Calculations on polar orthorhombic (Pca21) ZrO2 with Ga on 12.5% of the cation sites and compensating vacancies on 3.12% of the O sites (clamped to the polar phase's (111) plane at +2% biaxial strain, in its own lowest orientation, one quasi-random Zr28Ga4O62 cell) with HSE06 on r2SCAN+rVV10 geometries (remark: not checked against measurements; the best-oriented polar phase is strongly distorted) yield a theoretical band gap (counting any defect levels) of 5.19 eV.

Calculations on the second transition state in the aqueous cleavage of the Si-N bond of Si(NH2)2(OH)-NHSiH3 (a cluster model of silicon nitride) by HF2⁻ (6 further explicit waters, etchant at 1 mol/L, associative path; at this point: 3 H transfers) with B3LYP-D4/C-PCM yield a Si-N distance (bond to the leaving group) of 1.814 Å and a magnitude of the imaginary frequency of 1078 cm-1.

With r2SCAN+rVV10, we obtain for Hf(NMe2)4 adsorbed on hydroxylated MgO(111), with 13.1 bridging OH per nm² (coverage 1.09 per nm², intact) a shortest bond from adsorbate Hf to surface O of 2.37 Å, a shortest hydrogen bond (O-H···N, from the surface's H to the acceptor) of 1.89 Å and a largest change in Hf-N bond length on adsorption of 0.071 Å.

Calculations on a struck Sb lattice atom in diantimony tritelluride (Sb2Te3) (tetradymite structure, bonded to 6 Te, 140-atom cell at 0 K, at r2SCAN+rVV10's lattice, kicked about 3° off [11-20], 43° from pointing at a bonded neighbour, on a line that passes 0.2 Å from the Sb atom 4.3 Å ahead, one trajectory after a recoil of 7.57 eV) with RPBE on r2SCAN geometries (remark: not checked against measurements) yield an energy stored in the relaxed damage of 2.30 eV.

With r2SCAN+rVV10, we obtain for the removal of one surface atom as SiF2(g) on F-covered Si(111) at 5.2 F atoms/nm², starting from the clean (2×2) reconstruction with adatoms and rest atoms (1.53 nm² cell) (remark: not checked against measurements; a rebuilt layer, which a real surface needn't reach; an upper bound) a removal energy (at the easiest site found, with any ligands taken from the surface) of 2.65 eV.

With RPBE, we obtain for a single Ta adatom on W(110) under 3% of biaxial compression (remark: the same calculation in r2SCAN+rVV10 missed its lab check on metal adatoms) an adsorption energy from the free atom (negative if bound) of -6.587 eV.

Calculations on inward diffusion of H at the Cu(100) surface (the most weakly bound atom of an adsorbed layer of 10.2 H atoms/nm² (6 per cell), with the others left on the surface, from its most stable site on the surface to that up to 2.15 Å deep) with rev-vdW-DF2 (remark: not checked against measurements; metastable, as a structure with another adatom moved lies lower; a lower minimum on the outer side makes the barrier from there higher; the saddle leads to a state with another adatom moved) yield an overall barrier (without zero-point energy) of 0.30 eV.

With ωB97M-V/SMD//B3LYP-D4, we obtain for the aqueous oxidation of the Ge-Ge bond of Ge(OH)F2-GeH3 (a cluster model of germanium) by peracetic acid (3 further explicit waters, etchant at 1 mol/L, multistep oxidation) (remark: this method missed its lab check; in ωB97M-V/SMD it lies below a neighboring minimum, so is no barrier from that side) a Gibbs energy of the second transition state relative to the separated reactants (H transfer, 25 °C) of 35.9 kJ/mol.

With ωB97X-D3(BJ), we obtain for the reactant complex of the gas-phase protolysis Hf(N(CH3)2)4 + (CH3)2NNH2 → Hf(CH3N(CH3)NH)(N(CH3)2)3 + HN(CH3)2 (singlet) a Hf-N distance (bond that the reaction breaks) of 2.08 Å, a Hf-N Mayer bond order (bond that the reaction breaks) of 0.95, a H-N distance (bond that the reaction breaks) of 1.01 Å, a H-N Mayer bond order (bond that the reaction breaks) of 0.96, a Hf-N distance (bond that the reaction forms) of 2.53 Å and a Hf-N Mayer bond order (bond that the reaction forms) of 0.26.

With r2SCAN + T-matrix and Boltzmann transport, we obtain for Fe at the Si position (Fe_Si) in zinc blende Ge0.5Si0.5 (ordered model, charge -2, 4 unpaired electrons, no free-carrier scattering) (remark: this method missed its lab check on dopants that give free carriers; leaves out scattering by the defect's spin or reorientation; the real, disordered material conducts heat much less well) a threshold defect concentration (lowering the lattice thermal conductivity at 300 K by 10%) of 2.3e+18 cm⁻³ and a threshold defect concentration (lowering the lattice thermal conductivity at 300 K by 50%) of 4.3e+19 cm⁻³.

With DFT-r2SCAN, we obtain for antimony in place of an ruthenium atom in amorphous Ru72B28 (mean over sites) (remark: not checked against measurements; a learned potential made the glass; some hops differ from the host atom's; sites were chosen for an easy hop of the host's atom) a binding energy to a neighbouring Ru vacancy (positive if they attract) of 0.53 eV.

With LDA on r2SCAN+rVV10 geometries, we obtain for a shorted capacitor of polar (Pca21) Hf0.5Zr0.5O2 (001) on Ti-ended TiN(111) and under Pd(111) (8 cation planes thick, ordered alloy, rock-salt TiN and fcc Pd strained to fit the film, abrupt single-domain model, polarization counted from cubic fluorite, at the bottom electrode) (remark: the same calculation in r2SCAN+rVV10 missed its lab check; the top electrode is strained by up to 5.4%; includes any change in the interface's bonding) a change in the electron barrier on polarization switching (pointing away from the electrode minus toward it) of 0.69 eV.

With HSE06-D3(BJ)//r2SCAN+rVV10, we obtain for the reaction O-H* + TiF4 → O-TiF3* + HF (first ligand exchange) on (-111) surface of monoclinic HfO2, hydroxylated with 2.3 terminal and 2.3 bridging OH per nm² (1.31 nm² cell) a lowest unoccupied level of the slab (after the step, with any gaseous product gone, relative to vacuum) of -3.06 eV.

Calculations on a Ga atom (bonded to 5 O; 3.12 Å from the defect) at interstitial H (charge -1; as H on metal; nearest metals In at 1.9 Å, In at 1.9 Å, In at 2.8 Å, Ga at 3.0 Å and Ga at 3.1 Å) in a-InGaZnO (In:Ga:Zn = 2:3:1) with HSE06 on r2SCAN geometries (remark: such values missed their lab check; a learned potential made the glass; usually not the lowest form at this charge; includes a lasting rearrangement of the glass) yield a quadrupole coupling C_Q of ⁷¹Ga of 11.9 MHz.

With r2SCAN+rVV10, we obtain for antipolar orthorhombic Pbca Hf0.5Zr0.5O2 with a calcium cation fraction of 6.25% and a compensating oxygen-vacancy concentration of 3.12% of O sites (clamped to the polar phase's (001) plane at -2% biaxial strain, in its own lowest orientation, one quasi-random Hf15Zr15Ca2O62 cell) an effective coordination number of O of 3.4 and a mean bond length of O of 2.136 Å.

With DFT-HSE06, we obtain for the complex formed by B at the Si position and Mg at the Si position (B_Si–Mg_Si) in 4H-carborundum (4H polytype, charge +1, spin 1, on the quasi-cubic site of Si and the quasi-cubic site of Si, about C1 symmetry, nucleus: B with 4 C at 1.62 to 1.82 Å, part of the defect, 3.62 Å from the atom with the most spin) (remark: in a test radical the isotropic part was over 25% off the all-electron value) a principal ¹¹B hyperfine value (smallest in size) of -0.33 MHz, a principal ¹¹B hyperfine value (middle in size) of -0.69 MHz, a principal ¹¹B hyperfine value (largest in size) of -0.85 MHz and a core-polarization part of the isotropic ¹¹B hyperfine coupling of -0.02 MHz.

With transition-state theory on PBEsol with r2SCAN+rVV10's prefactor, we obtain for a single Na adatom on monolayer 1T-PtS2 (remark: the same calculation in r2SCAN+rVV10 missed its lab check on barriers) a rate per path of hopping in the easiest direction (25 °C) of 9.1e+10 s⁻¹.

With DFT-HSE06, we obtain for Pt at the Ga position (Pt_Ga) in hexagonal gallium mononitride (charge +1, spin 1, about Cs symmetry, nucleus: Ga with 4 N at 1.93 to 1.96 Å, 3.22 Å from the atom with the most spin) (remark: the ground state is unsure) a quadrupole coupling eQVzz/h of ⁶⁹Ga of 9.81 MHz, a field-gradient asymmetry η of 0.81, a net spin on the atom (in its Voronoi cell) of 0.001 electrons, a net s spin on the atom (in its PAW sphere) of -0.002 electrons, a net p spin on the atom (in its PAW sphere) of -0.003 electrons and a net d spin on the atom (in its PAW sphere) of 0.004 electrons.

With PBEsol ΔSCF on r2SCAN+rVV10 geometries, we obtain for an O atom (in a molecule with no bond to the surface; bonded to H and C; donating an H bond to O) of intact adsorbed acetic acid on alpha-quartz SiO2(0001) bearing 9.7 geminal silanol groups per square nanometer (coverage 0.70 per nm²) (remark: not checked against measurements) a core-level O 1s binding-energy shift (relative to O bonded to H and C in gaseous AcOH) of -0.33 eV.

Calculations on the cleavage of the Si-N bond in SiF3-N(SiH3)2 (a Si3N4 model cluster) by aqueous F⁻ (6 further explicit waters, etchant at 1 mol/L, associative path) with r2SCAN-D4/SMD//B3LYP-D4 (remark: this method missed its lab check) yield a Gibbs energy of the reactant complex relative to the separated reactants (25 °C) of 14.4 kJ/mol, a Gibbs energy of the first intermediate relative to the separated reactants (adduct, 25 °C) of -35.0 kJ/mol, a Gibbs energy of the second transition state relative to the separated reactants (Si-O forms, 25 °C) of -11.0 kJ/mol, a Gibbs energy of the second intermediate relative to the separated reactants (adduct, 25 °C) of -27.8 kJ/mol, a Gibbs energy of the third transition state relative to the separated reactants (2 H transfers, 25 °C) of -0.3 kJ/mol and a Gibbs energy of the third intermediate relative to the separated reactants (adduct, 25 °C) of -36.0 kJ/mol.

With TASK, we obtain for a near-interface Si vacancy in a pseudomorphic Si0.75Ge0.25/Si(001) heterostructure (3.4 Å into the Si0.75Ge0.25 from interface 1) (remark: one site in one model; one charge is only metastable; a nearby site is lower; a lower state of another sort isn't counted; the same calculation in HSE06 missed its lab check) a transition level above valence band of Si0.75Ge0.25 (+1/0) of -0.32 eV and a transition level above valence band of Si0.75Ge0.25 (-1/-2) of -0.09 eV.

Calculations on MeOH adsorbed on bare anatase TiO2(001) (coverage 0.78 per nm², intact) with RPBE-D3//r2SCAN+rVV10 (remark: the real surface's reconstruction is left out; the surface is metastable, as it has a lower form; at best metastable, as a reacted form is lower in r2SCAN+rVV10) yield an adsorption energy (negative if bound) of -0.82 eV.

Calculations on a Zn atom (bonded to 4 O; to 5 O without the defect; 2.28 Å from the defect) at an O vacancy holding one H (charge +1; as H on metal; the missing O was bonded to 1 In, 1 Ga and 2 Zn; nearest metals In at 2.0 Å, Zn at 2.1 Å, Zn at 2.3 Å, Ga at 2.5 Å and In at 3.6 Å) in amorphous In-Ga-Zn oxide (In:Ga:Zn = 3:2:1) with LAK on r2SCAN geometries (remark: such values missed their lab check; a learned potential made the glass; includes a lasting rearrangement of the glass) yield a quadrupole coupling C_Q of ⁶⁷Zn of 16.8 MHz.

Calculations on 4H-SiC (P63mc) with Cd on 2.78% of the Si sites (1.3×10²¹ cm⁻³) (periodic array of neutral dopants, site beside 4 C (hexagonal), at the undoped r2SCAN lattice, site symmetry 3m, no spin-orbit coupling) with HSE06 on r2SCAN geometries (remark: not checked against measurements; another form is close in energy, and other methods may prefer it; the valence band edge is ill-defined) yield a theoretical mean energy of the second-lowest minority-spin impurity band in the gap (above the valence band edge) of 1.01 eV, a theoretical bottom of the second-lowest minority-spin impurity band in the gap (above the valence band edge) of 0.83 eV, a theoretical top of the second-lowest minority-spin impurity band in the gap (above the valence band edge) of 1.45 eV, a filling of the second-lowest minority-spin impurity band in the gap of 1 %, a share on Cd of the second-lowest minority-spin impurity band in the gap of 20 % and a share on Cd's neighbors of the second-lowest minority-spin impurity band in the gap of 41 %.

Calculations on an In atom (neighbours O at 2.05, 2.09, 2.11, 2.16 and 2.24 Å; nearest metal In at 3.13 Å; 3.68 Å from the defect) at an O vacancy (charge +2; the missing O was bonded to 3 In and 1 Ga; nearest metals Ga at 2.0 Å, In at 2.3 Å, In at 2.4 Å, In at 2.9 Å and In at 3.5 Å) in a-InGaZnO (In:Ga:Zn = 10:1:1) with DFT-r2SCAN (remark: not checked against measurements; a learned potential made the glass; includes a lasting rearrangement of the glass; without the cell's charged background, about 0.2 eV higher per unit of positive charge; with the core hole its sign may differ) yield an initial-state In 1s binding-energy shift (relative to its element's mean in the defect-free film) of 0.00 eV and an initial-state In 1s binding-energy shift (relative to the same atom without the defect) of -0.40 eV.

With r2SCAN with semicore states, we obtain for a Zn atom (bonded to 4 O at 1.92 to 2.05 Å) in amorphous gallium zinc oxide with an atomic Ga:Zn ratio of 1:2 (defect-free, quenched sample 6) (remark: such values missed their lab check; a learned potential made the glass) a quadrupole coupling C_Q of ⁶⁷Zn of -16.9 MHz.

Calculations on gallium-doped diamond (Fd-3m, 0.781% of C sites substituted, 1.4×10²¹ cm⁻³) (periodic array of neutral dopants, at the undoped r2SCAN lattice) with DFT-r2SCAN (remark: not checked against measurements) yield a theoretical change in the band gap from the dopants' lattice strain alone of -0.035 eV.

Calculations on a free-standing (110) slab, 2.92 nm thick, of platinum dialuminide (PtAl2) (Fm-3m) (14 atomic layers, 300 K, current along [1-10]) with RPBE on rescaled r2SCAN geometries (remark: not checked against measurements) yield a ballistic conductance per width of 25.8 G₀/nm, a ballistic conductance per cross-sectional area of 0.676 ×10¹⁵ S/m², a ratio to the bulk's ballistic conductance per area of 0.781 and a ratio to the bulk's conductivity (at the same constant relaxation time) of 0.642.

With RPBE//rev-vdW-DF2, we obtain for the bond-breaking step SiH3N(CH3)2* → N(CH3)2* + SiH3* on Ni/Si-terminated NiSi(111) with a pre-adsorbed iPr-dad layer of 0.6 nm⁻² (1.54 nm² cell, iPr-dad: 1,4-diisopropyl-1,4-diazabutadiene) (remark: the top lies below the separated reactants or products) an energy of the transition state relative to the gas-phase reactant of 0.06 eV.

Calculations on a Ti atom (bonded to 2 N at 2.07 Å, 3 O at 2.07 to 2.29 Å and 1 F at 2.22 Å; bonded to the added F; in the electrode's outer plane that the polarization points towards) at F on N's site (1.0 Å into the electrode from the electrode's outer plane that the polarization points towards) in a stack of TiN(111)/orthorhombic Hf0.5Zr0.5O2/TiN(111) stack with 5.6 additional O atoms per nm² with PBEsol ΔSCF on r2SCAN geometries (remark: atoms' shifts narrowly missed their lab check; one small model of the interface; the oxide has a head-to-head domain wall) yield a core-level Ti 2p3/2 binding energy (from the Fermi level, calibrated to one measured line) of 455.18 eV, a core-level Ti 2p binding-energy shift (relative to the mean line inside the electrode without the defect) of -0.41 eV, an initial-state part of the Ti 2p shift (relative to the mean line inside the electrode without the defect) of -0.15 eV and a final-state (screening) part of the Ti 2p shift (relative to the mean line inside the electrode without the defect) of -0.26 eV.

Calculations on an N dangling bond (backed by three Ga) near the interface of Al2O3 on GaN(0001) (1.1 Å into the GaN from interface 2, the N face, (000-1), of GaN against Al2O3, total charge 0, reaction: N• + H2 → N-H + H) with LC-ωPBE (remark: one path at one site in one model; the dangling bond's spin starts on another atom; not checked against measurements) yield a reaction energy from separated reactants to separated products of -0.38 eV.

With HISS, we obtain for F on O's site in amorphous In-Ga-Zn oxide (In:Ga:Zn = 1:3:6) (at an O site originally bonded to Ga at 1.83 Å, Zn at 1.94 Å, Zn at 1.94 Å, Zn at 2.40 Å) (remark: a learned potential made the glass; not checked against measurements; one site in one model; one of its charges may have a lower form) a transition level below conduction band (+1/-1) of -0.29 eV.